Simulation summary

- amorphous SiO2 with 4.1 OH per nm², surface O atom (bonded to Si, and to Si of the adsorbate; 0.4 Å below the adsorbate-free surface's top heavy atom) beside the adsorbed product of the step O-H* + Si(nPr)Cl3 → O-SiCl3* + C3H8, coverage 0.69 per nm²: r2SCAN on r2SCAN+rVV10 geometries (remark: one small patch, and a learned potential made the glass; the surface is metastable, as it has a lower form; the product may have lower forms) Q_Bader of O (ground state) -1.62 e, Bader charge on core-ionised O, counting the hole's positive charge -0.90 e
- fcc Cu bicrystal with substitutional Bi at its Σ5 (210)[001] symmetric tilt boundary, one Bi atom per 0.14 nm² of GB area, tension normal to the GB at 0 K, lateral lattice parameters fixed, 30-site bicrystal, minimum width 3.6 Å, GB spacing 12 Å: RPBE (remark: not checked against measurements) ideal tensile strength change vs. pristine GB -42.5 %
- amorphous mixed oxide of indium, gallium and zinc in the atomic proportions 1:1:2, O atom (bonded to 1 In, 1 Ga and 1 Zn; 3.10 Å from the defect) at an O vacancy (charge 0; the missing O was bonded to 1 Ga and 2 Zn; nearest metals Ga at 1.5 Å, Zn at 1.6 Å, Zn at 1.7 Å, Zn at 3.2 Å and Ga at 3.3 Å): HSE06 on r2SCAN geometries (remark: such values missed their lab check; a learned potential made the glass) ¹⁷O QCC (C_Q) 5.03 MHz
- low-density non-crystalline InGaZnO₄ (mass density 4.75 g/cm³), O atom (bonded to 1 In and 2 Ga; 3.53 Å from the defect) at interstitial H (charge -1; as H on metal; nearest metals Zn at 1.7 Å, In at 1.8 Å, Zn at 2.9 Å, In at 3.2 Å and Ga at 3.3 Å): LAK on r2SCAN geometries (remark: such values missed their lab check; a learned potential made the glass; usually not the lowest form at this charge) ¹⁷O QCC (C_Q) 4.87 MHz
- pair of neutral Be and Hg atoms in vacuum, energy: CM frame, scattering: classical, potential: repulsive part, state: lowest found: scalar-relativistic MP2 (remark: not checked against measurements) transport cross section at 100 eV 2.64 Å², transport cross section at 300 eV 1.48 Å², transport cross section at 1000 eV 0.673 Å², transport cross section at 3000 eV 0.295 Å²
- 2H-tungsten disulfide, S vacancy (V_S), 2H polytype, at the measured lattice, charge 0, atom: S with 3 W at 2.37 Å, 3.2 Å from the defect: HSE06 ΔSCF on r2SCAN geometries (remark: such values missed their lab check, which had only other elements) S 2p XPS chemical shift relative to the defect-free host -0.08 eV
- dissociation of adsorbed HCHO into adsorbed CH₂ and O on Mo(321): harmonic transition-state theory on RPBE//rev-vdW-DF2 log10 of the forward rate coefficient in s⁻¹ at 200 °C 8.8, log10 of the forward rate coefficient in s⁻¹ at 300 °C 9.6, log10 of the forward rate coefficient in s⁻¹ at 400 °C 10.1, log10 of the reverse rate constant in s⁻¹ at 300 °C, per site at unit coverages -2.8, log10 of the probability of reaction per surface impingement from the gas at 300 °C 0.0
- NH adsorbed on TiN(111), with a full layer of NH in the places of the next N, coverage 1.08 per nm², intact: RPBE (remark: not checked against measurements; an idealized termination; a bond of the surface opens) Ead (negative values indicate attraction to the surface) -2.78 eV